DFT results

Calculations on H8TiN2F6 (P-3m1, No. 164) (external pressure of 2 GPa) with HSE06+D3 yield a ΔV/V of -5.108 %.
Calculations on SrPbMgH6 (P3m1, No. 156) (applied [0001]–[1-100] shear of +1.2%) with SCAN0 yield a strong-absorption onset (α = 10 μm⁻¹) of 4.452 eV, a R at 589 nm of 17.18 %, a refractive index at 589 nm of 2.416, a k (589 nm) of 0.000, a refractive index at 193 nm of 2.008 and a k (193 nm) of 2.132.
With HSE06 hybrid DFT, we obtain for Ti3Ru (Pm-3n, No. 223) a density of states N(E) averaged over approximately EF ± 0.2 eV of 0.991 states/eV per atom.
With PBEsol+DMFT, we obtain for ZrNiGe4 (P4/mmm) a largest screened d-shell local moment in the paramagnetic phase of 0.032 μ_B, a maximum short-time (τ = 0) d-shell moment of 0.979 μ_B and an effective mass enhancement of 1.026.